Calculated properties

formula; symmetry; method; result
Ca2MnNi3As4; P-4m2; DFT-r2SCAN; "elastic stiffness constant C11 149 GPa; elastic stiffness constant C12 60.3 GPa; elastic stiffness constant C13 74.1 GPa; elastic stiffness constant C33 155 GPa; elastic stiffness constant C44 51.1 GPa; elastic stiffness constant C66 33.6 GPa"
CaMg5Se6; C2/m; DFT-r2SCAN; elastic stiffness constant C46 -0.8 GPa
Ti5C4N; Immm; DFT-r2SCAN; "elastic stiffness constant C44 212 GPa; elastic stiffness constant C55 204 GPa; elastic stiffness constant C66 210 GPa"
Ca2BiTaO6; Cmc21; DFT-r2SCAN; "elastic stiffness constant C44 27.7 GPa; elastic stiffness constant C55 27.5 GPa; elastic stiffness constant C66 9.8 GPa"